Simulation summary

Within PBEsol, substitutional Ir on the Ta site in M-gadolinium orthotantalate (site fraction 1/4) is found to have a maximum site-projected spin moment of 6.882 μB.